DFT results

formula  space group  method  result
Rb₄HfO₄  #14  DFT (r2SCAN)  highest principal lattice thermal conductivity (LTC) at 300 K from an r2SCAN phonon BTE calculation 0.84 W/mK
RaAl2O4  P6322  DFT (r2SCAN)  calculated E_gap 4.31 eV